First-principles data

[HSE06] HfZr6In (#187) (remark: doubtful: it includes the strain energy of another functional's geometry): ΔHf = -0.10 eV atom⁻¹
[r2SCAN+SOC] Cs2PbF6 (#164) (remark: doubtful: it includes the strain energy of another functional's geometry): ΔHf = -2.62 eV atom⁻¹
[LDA] Pd2Sn3 (#194): ΔHf = -0.50 eV atom⁻¹
[MS1] Zr3Se4Te2 (#12), two-dimensional structure, layer count 1 (remark: doubtful: it includes the strain energy of another functional's geometry): ΔHf = -1.25 eV atom⁻¹
[PBEsol+D3(BJ)] In3P2As (#6) (remark: doubtful: it includes the strain energy of another functional's geometry): ΔHf = -0.14 eV atom⁻¹
[TM] ThCrS3 (Pnma) (remark: not the ground state; doubtful: it includes the strain energy of another functional's geometry): ΔHf = -1.53 eV atom⁻¹
[SOGGA] Ti2Ni (#227) (remark: doubtful: it includes the strain energy of another functional's geometry): ΔHf = -0.27 eV atom⁻¹ [experiment: formation enthalpy -83.68 kJ/mol (298 K)]
[HSE06] BaMnCoP2 (I-4m2) (remark: doubtful: it includes the strain energy of another functional's geometry): ΔHf = -0.40 eV atom⁻¹